Task: estimate the DFT (PBE) result for LaGdV2O8 (I-4m2).
Answer: magnetization M 0.58 μB per atom

Q: What does DFT (PBE) give for PbTi3Ge4 (Amm2) (on the lattice of PbSi3Ge4)?
A: The magnetization M is 0.14 μB per atom.

Q: What does DFT-LDA give for FeBi (Cmcm) (remark: not the ground state)?
A: The magnetization M is 0.00 μB per atom.

Q: What does r2SCAN meta-GGA give for Mn2NiF6 (P42/mnm)?
A: The magnetization M is 0.00 μB per atom.